Calculated properties

Sc3MgZn2 in P4/mmm, No. 123 by DFT (r2SCAN) (remark: metallic, and in good metals electrons carry most of the heat) => Pugh's ratio B/G 1.74, longitudinal sound velocity vL 5.43 km s⁻¹, transverse acoustic velocity 3.10 km s⁻¹, mean acoustic wave velocity 3.44 km s⁻¹, Debye characteristic temperature 377 K, minimum phonon thermal conductivity 0.88 W m-1 K-1